DFT results

LuYCu2Te4 [P2/m]
functional: r2SCAN with spin-orbit coupling
spin-orbit split-off energy Δ_SO (r2SCAN): 0.708 eV
VBM spin splitting (r2SCAN): 0.000 meV
Rashba spin-orbit coupling strength at the top of the valence band in r2SCAN: 0.00 eV Å
conduction-band-edge spin splitting calculated with r²SCAN: 0.000 meV
Rashba parameter at the conduction band minimum (r2SCAN): 0.00 eV Å